Computed values

## amorphous indium zinc oxide (In:Zn = 5:1 in atomic ratio) with interstitial oxygen, at a site where it rests at charge 0 as a peroxide ion, with O bonded to In at 2.26 Å, In at 2.33 Å, and O bonded to Zn at 2.06 Å, In at 2.29 Å, In at 2.36 Å
HSE06 (relaxed in HSE06) results
remark: a learned potential made the glass; not checked against measurements, and a related check on crystals missed; the RPA puts such levels lower in energy; one site in one model; includes a lasting rearrangement of the glass
transition level below conduction band (0/-2): 0.55 eV

## amorphous In-Ga-Zn oxide (In:Ga:Zn = 3:1:1), Ga atom (bonded to 4 O; 3.03 Å from the defect) at an O vacancy with one H 3.6 Å away (charge -1; as H on metal; the missing O was bonded to 3 In; the metals nearest to the vacant site are Ga at 1.7 Å, In at 1.7 Å, In at 2.3 Å, In at 3.1 Å and In at 3.1 Å)
LAK on r2SCAN geometries results
remark: such values missed their lab check; a learned potential made the glass; it may ionize in a larger cell; metals trap two of the electrons, and in HSE06 such forms are almost never as stable as charge +1; the sign means little, as η is near 1
quadrupole coupling C_Q of ⁷¹Ga: -15.1 MHz

## one V atom on free-standing monolayer 1T-PtS2 with two S vacancies, one in each face and as close as they can be
r2SCAN+rVV10 results
remark: not checked against measurements; may not be converged; the empty opening is metastable; a trap on the path costs more to leave
barrier to pass through the sheet from where it lands: 0.53 eV

## In-Ga-O in the amorphous phase (In:Ga at. ratio 1:5), Ga atom (bonded to 5 O; to 4 O without the defect; 2.63 Å from the defect) at interstitial H (charge +1; as a hydroxyl; nearest metals Ga at 2.5 Å, Ga at 2.6 Å, In at 2.8 Å, Ga at 2.8 Å and Ga at 2.8 Å)
r2SCAN meta-GGA results
remark: not checked against measurements; a learned potential made the glass; includes a lasting rearrangement of the glass; without the cell's charged background, about 0.2 eV higher per unit of positive charge; with the core hole its sign may differ
initial-state Ga 1s binding-energy shift (relative to its element's mean in the defect-free film): 0.15 eV
initial-state Ga 1s binding-energy shift (relative to the same atom without the defect): -0.10 eV

## aqueous cleavage of the Si-O bond of Si(OH)-O at a corner of the cube Si8O12, whose other corners bear H (a cluster model of SiO2) by water (helped by H3PO4), 3 further explicit waters, etchant at 1 mol/L, a second alternative to the lowest path found, associative path
ωB97M-V/C-PCM//B3LYP-D4 results
remark: this method missed its lab check
Gibbs energy barrier at 25 °C (largest rise from the reactants or any minimum reached first): 108.2 kJ/mol

## amorphous In-Ga oxide (In:Ga = 2:1), In atom (bonded to 6 O; 3.50 Å from the defect) at an O vacancy holding two H (charge 0; as two H on metals; the missing O was bonded to 1 In and 2 Ga; nearest metals Ga at 2.0 Å, Ga at 2.1 Å, In at 2.4 Å, In at 2.9 Å and Ga at 3.6 Å)
HSE06 on r2SCAN geometries results
remark: such values missed their lab check, which had only other elements; a learned potential made the glass
quadrupole coupling C_Q of ¹¹⁵In: -240 MHz

## unsupported 6-cation-layer (010) slab cleaved from ferroelectric o-HfO$_2$ (Pca21), polar axis c, 2×1 cell, bare, doped with 2 Al for Hf and 1 O vacancy per 53 Å² cell, dopants in the middle layers
LDA on r2SCAN+rVV10 geometries results
remark: not checked against measurements; the doped film is only metastable
solution energy (taking up corundum and giving off monoclinic HfO2): 0.733 eV per Al

## SiMe3(NMe2) adsorbed on bare Nb(110), coverage 0.81 per nm², intact
r2SCAN+rVV10 results
remark: this method missed its lab check
adsorption energy (negative if bound): -1.15 eV

## amorphous-phase Ga$_2$O$_3$, H atom (of a hydroxyl; nearest O at 0.988 and 1.63 Å; its O has Ga at 1.96 Å (which has 5 O), Ga at 1.99 Å (5 O)) at interstitial H (charge -1; as a hydroxyl; nearest metals Ga at 2.4 Å, Ga at 2.6 Å, Ga at 2.6 Å, Ga at 2.7 Å and Ga at 2.8 Å)
r2SCAN meta-GGA results
remark: such values missed their lab check, which had only other elements; a learned potential made the glass; metals trap two of the electrons; includes a lasting rearrangement of the glass
quadrupole coupling C_Q of ²H: 0.217 MHz
field-gradient asymmetry η: 0.04

## amorphous InGaZnO$_4$ with 6.9 OH/nm², band of the O-H stretch of hydrogen-bonded OH bonded to Ga and In (one mode per cell) at the reacting site before the step O-H* + O-SiH2(NHtBu)* → (O)2SiH2* + tBuNH2 (earlier: SiH2(NHtBu)2 binds at O-H and loses NHtBu as tBuNH2), 1.2 nm² cell
GGA-PBEsol results
remark: one small patch, and a learned potential made the glass
mean length of the stretching bonds: 1.025 Å

## monoclinic hafnium oxide [#14], complex formed by substitutional S on the O site and substitutional F on the O site, charge 0, spin 1/2, on the O site with 3 Hf at a mean 2.08 Å and the O site with 3 Hf at a mean 2.08 Å, about C1 symmetry, nucleus: Hf with 6 O at 2.03 to 2.32 Å and 1 S at 2.40 Å, 4.45 Å from the atom with the most spin
DD-PBE0 on HSE06 geometries results
remark: this charge is never the stable one
net spin on the atom (in its Voronoi cell): 0.006 electrons

## amorphous In-Ga-Zn-O (In:Ga:Zn = 2:1:2), O atom (neighbours Ga at 1.89 Å (which has 5 O), Ga at 1.92 Å (5 O), In at 2.17 Å (5 O)), defect-free, quenched sample 6, 1 eV broadening, energy scale calibrated to ZnO's measured peak
r2SCAN with a full core hole results
remark: not checked against measurements; a learned potential made the glass
peak cross-section of the O K-edge absorption (1st of 4 peaks): 1.05 Mb
peak cross-section of the O K-edge absorption (2nd of 4 peaks): 0.72 Mb
peak cross-section of the O K-edge absorption (3rd of 4 peaks): 0.74 Mb
peak cross-section of the O K-edge absorption (4th of 4 peaks): 0.46 Mb

## (111) surface of germanium with one F atop every top-layer Ge atom, etch step Br2(g) → Br (on a further Ge) + Br (on the site's own Ge), with the surface's Ge-Ge and Ge-Ge (the named bond) parted (the first reaction of Br2 near the Ge-Ge back bond of (*Ge)2GeF2; once the site has reacted with 1 F2), 1.25 nm² cell
rev-vdW-DF2//r2SCAN+rVV10 results
remark: r2SCAN+rVV10 missed its lab check on barriers; an adsorbed atom starts beneath the surface; another bond may react more easily
activation barrier (from the adsorbed state): 0.69 eV
transition-state energy (relative to the separated reactants): 0.46 eV
reverse barrier: 1.44 eV
overall barrier (largest rise from any state to a later one): 0.69 eV

## single Pb atom on freestanding 1H-MoS$_2$ monolayer with two adjacent S column vacancies (four S atoms missing), where it lands
r2SCAN+rVV10 results
Bader charge of Pb: 0.60 e
Hirshfeld moment of Pb: 0.00 μB
net spin moment: 0.0 μB
shortest Pb-S distance: 2.95 Å
shortest Pb-Mo distance: 2.99 Å

## amorphous In-Ga-Zn-O (In:Ga:Zn = 2:1:3), Zn atom (bonded to 4 O at 1.91 to 2.04 Å), defect-free, quenched sample 5
HSE06 on r2SCAN geometries results
remark: such values missed their lab check; a learned potential made the glass
quadrupole coupling C_Q of ⁶⁷Zn: -20.7 MHz

## clean (001)-oriented β-Mo$_2$N slab, etch step *NH2 + *NH → *N + NH3(g) (NH3 forming from NH2 and a neighbouring NH; once the site has reacted with 3 HBr), 1.44 nm² cell
rev-vdW-DF2//r2SCAN+rVV10 results
remark: not checked against measurements; its electronic state is in doubt; other bonds change too; r2SCAN+rVV10's magnetism here may be an artefact; the surface is metastable, as it has a lower form
desorption energy of the gaseous product: 1.05 eV